crystal	space group	system	theory	remark	result	observed
Mg8SeSTe6	Pm	-	HSE06	-	mean bond length at the S site for 4-fold coordination 2.484 Å; mean bond length at the Se site for 4-fold coordination 2.586 Å	-
ZnMgSeTe	R3m	(0001) biaxial strain, ε = -0.8%	SevenNet-l3i5 (machine-learned potential)	-	volume 28 Å³ per atom	-
ordered Ti2.5Hf0.5Sb	P-4m2	-	PET-OMat-S (machine-learned potential)	-	incompressibility 106 GPa	-
intermetallic Mg4LaAg	P4/mmm	-	r2SCAN	without LO-TO splitting	highest Γ-point phonon frequency 250 cm^-1	-
intermetallic PtZn2Cu	Cmmm	-	MS-PBEl	-	volume 13 Å³ per atom	-
barium aluminum platinum silicide (BaAl2PtSi)	I4mm	-	r2SCAN	-	formation enthalpy -0.8 eV/atom	-
MgSiO3 post-perovskite	Cmcm	+1% [010] uniaxial strain	PBEsol	-	calculated E_g 4.9 eV	unstrained MgSiO3 (enstatite, Pbca): band gap 8.8 eV (300 K, normal-incidence specular reflectance)
Ag5BrI4	I4/mmm	-2% biaxial strain in the (110) plane	GFN1-xTB (tight binding)	-	calculated E_g 1.5 eV	-